[Boltzmann equation in the hybrid HSE06, with In's mass set to 27] copper mercury indium sulfide (CuHg2InS4) (I-4), temperature: 300, mass of: In, mass: 27.0: κC/(κP + κC) at T = 300 K (phonon BTE, HSE06, mass substitution on one element) = 7.86 %, 4ph share of the total scattering rate of heat-carrying phonons at 300 K (HSE06 phonon BTE, mass substitution on one element) = 33.5 %, Λ50% of κL accumulation (300 K, BTE, HSE06, one element's mass changed) = 97.6 nm, a-axis lattice thermal conductivity at 300 K (BTE, HSE06, atomic mass of one element modified) = 1.41 W/(m·K), κL along b at 300 K (BTE, HSE06, one element's mass modified) = 1.41 W/(m·K), c-axis lattice thermal conductivity κl at T = 300 K from Boltzmann transport with the HSE06 hybrid functional and a modified mass for one element = 1.29 W/(m·K)
[Boltzmann equation in the hybrid HSE06, with Bi's mass set to 70] bismuth gallium sulfide (BiGa2S4) (P4/nnc), temperature: 300, mass of: Bi, mass: 70.0: κC/(κP + κC) at T = 300 K (phonon BTE, HSE06, mass substitution on one element) = 5.62 %, 4ph share of the total scattering rate of heat-carrying phonons at 300 K (HSE06 phonon BTE, mass substitution on one element) = 8.8 %, Λ50% of κL accumulation (300 K, BTE, HSE06, one element's mass changed) = 60.0 nm, a-axis lattice thermal conductivity at 300 K (BTE, HSE06, atomic mass of one element modified) = 3.73 W/(m·K), κL along b at 300 K (BTE, HSE06, one element's mass modified) = 3.73 W/(m·K), c-axis lattice thermal conductivity κl at T = 300 K from Boltzmann transport with the HSE06 hybrid functional and a modified mass for one element = 6.66 W/(m·K)
[Boltzmann equation in the hybrid HSE06, with B's mass set to 69.7] GaCu2BS4 (I-4), temperature: 300, mass of: B, mass: 69.7: κC/(κP + κC) at T = 300 K (phonon BTE, HSE06, mass substitution on one element) = 2.36 %, 4ph share of the total scattering rate of heat-carrying phonons at 300 K (HSE06 phonon BTE, mass substitution on one element) = 8.8 %, Λ50% of κL accumulation (300 K, BTE, HSE06, one element's mass changed) = 102.8 nm, a-axis lattice thermal conductivity at 300 K (BTE, HSE06, atomic mass of one element modified) = 5.94 W/(m·K), κL along b at 300 K (BTE, HSE06, one element's mass modified) = 5.94 W/(m·K), c-axis lattice thermal conductivity κl at T = 300 K from Boltzmann transport with the HSE06 hybrid functional and a modified mass for one element = 6.57 W/(m·K)
[Boltzmann equation in the hybrid HSE06, with In's mass set to 65.4] indium aluminum nitride (In2AlN3) (Cmc2_1), temperature: 300, mass of: In, mass: 65.4: κC/(κP + κC) at T = 300 K (phonon BTE, HSE06, mass substitution on one element) = 0.17 %, 4ph share of the total scattering rate of heat-carrying phonons at 300 K (HSE06 phonon BTE, mass substitution on one element) = 3.3 %, Λ50% of κL accumulation (300 K, BTE, HSE06, one element's mass changed) = 432.5 nm, a-axis lattice thermal conductivity at 300 K (BTE, HSE06, atomic mass of one element modified) = 58.46 W/(m·K), κL along b at 300 K (BTE, HSE06, one element's mass modified) = 66.33 W/(m·K), c-axis lattice thermal conductivity κl at T = 300 K from Boltzmann transport with the HSE06 hybrid functional and a modified mass for one element = 66.50 W/(m·K)
[Boltzmann equation in the hybrid HSE06, with La's mass set to 45] Hf2La2O7 pyrochlore, temperature: 300, grain: 20, mass of: La, mass: 45.0: κC/(κP + κC) at T = 300 K (phonon BTE, HSE06, mass substitution on one element) = 21.03 %, 4ph share of the total scattering rate of heat-carrying phonons at 300 K (HSE06 phonon BTE, mass substitution on one element) = 9.8 %, Λ50% of κL accumulation (300 K, BTE, HSE06, one element's mass changed) = 29.0 nm, a-axis lattice thermal conductivity at 300 K (BTE, HSE06, atomic mass of one element modified) = 3.04 W/(m·K), κL along b at 300 K (BTE, HSE06, one element's mass modified) = 3.04 W/(m·K), c-axis lattice thermal conductivity κl at T = 300 K from Boltzmann transport with the HSE06 hybrid functional and a modified mass for one element = 3.04 W/(m·K)
[Boltzmann equation in the hybrid HSE06, with Ca's mass set to 138.9] calcium vanadium nitride (Ca2VN3) (C2/c), temperature: 300, mass of: Ca, mass: 138.9: κC/(κP + κC) at T = 300 K (phonon BTE, HSE06, mass substitution on one element) = 16.16 %, 4ph share of the total scattering rate of heat-carrying phonons at 300 K (HSE06 phonon BTE, mass substitution on one element) = 7.9 %, Λ50% of κL accumulation (300 K, BTE, HSE06, one element's mass changed) = 18.2 nm, a-axis lattice thermal conductivity at 300 K (BTE, HSE06, atomic mass of one element modified) = 2.60 W/(m·K), κL along b at 300 K (BTE, HSE06, one element's mass modified) = 2.20 W/(m·K), c-axis lattice thermal conductivity κl at T = 300 K from Boltzmann transport with the HSE06 hybrid functional and a modified mass for one element = 2.36 W/(m·K)